Ni2In3 in P-3m1, trigonal, under uniaxial strain of +1.2% in the [0001] direction by LDA (VWN) -> theoretical energy gap 0.00 eV
TiPt2CoGe2 in P-6m2, hexagonal, under 3 GPa pressure by HSE06 -> theoretical energy gap 0.00 eV
Pd2Si in P-62m, -1% biaxial strain in the (11-20) plane by r²SCAN+SOC -> theoretical energy gap 0.00 eV [experiment: unstrained Pd2Si (P-62m): band gap 0 eV (a metal, no gap)]
ZnCdSe4 in P21/c, monoclinic, shear strain of +2.25% between the [001] and [010] directions by HSE06 -> theoretical energy gap 1.57 eV
SO2Cl2 in Fdd2, at 4 GPa by HSE06+D3 -> theoretical energy gap 5.89 eV
Ti2NiCd5 in I4/mmm, tetragonal by r²SCAN+rVV10 -> theoretical energy gap 0.00 eV
alpha-TeO2 by HSE12 -> theoretical energy gap 4.50 eV [experiment: optical gap 3.5 eV]
NbW3S3Se5 in P3m1, trigonal, +2% equibiaxial strain in (0001), other strain components zero by rev-vdW-DF2 -> theoretical energy gap 0.00 eV
Ag4CaBi2 in C2/m, monoclinic by mTASK -> theoretical energy gap 0.00 eV
MnPdPtO6 in P-31c, spins ferromagnetic by HSE06 -> theoretical energy gap 2.40 eV
Ag2Cu4Pt3Sn3 in P3m1, trigonal by PBEsol -> theoretical energy gap 0.00 eV
Ti5Ru6 in Immm, orthorhombic, +2% equibiaxial strain in (100), other strain components zero by WC -> theoretical energy gap 0.00 eV
Fe3CoPdMn in P3m1, trigonal, under 20 GPa pressure by HSE06 -> theoretical energy gap 0.00 eV
TiPt2S3Se3 in P3m1, -1.6% biaxial strain in the (0001) plane by rev-vdW-DF2 (remark: doubtful: the gap is so narrow that the bands may be crossed or inverted) -> theoretical energy gap 0.02 eV
Pb3Cd2S2Te3 in Cm, monoclinic, at the lattice parameters of Pb3Zn2S2Te3 by HSE06 -> theoretical energy gap 0.64 eV
Rh4NiAuZn6 in I4/mmm, tetragonal by PBEsol -> theoretical energy gap 0.00 eV
CdSnAsP in Ama2, orthorhombic, C2 ordered phase, 58% dissimilar pairs by SG4 -> theoretical energy gap 0.00 eV
IrCo3 in C2/m, monoclinic by PBEsol -> theoretical energy gap 0.00 eV
rock salt YN in Fm-3m, cubic, shear strain of +2.25% between the [001] and [110] directions by mTASK -> theoretical energy gap 1.18 eV [experiment: unstrained YN (Fm-3m): band gap 1.5 eV]
Sn3Zn2CdS3Se3 in Cm, monoclinic by PBEsol -> theoretical energy gap 0.37 eV
Y3PdNiCuSi3 in P-6, hexagonal by TM -> theoretical energy gap 0.00 eV
Mg2V3O8 in C2/m, monoclinic by r2SCAN -> theoretical energy gap 0.47 eV
CsSrBi in P4/nmm, tetragonal by HSEsol -> theoretical energy gap 1.24 eV
Pb2MgSn2Te5 in R-3m, rhombohedral by mBEEF -> theoretical energy gap 0.41 eV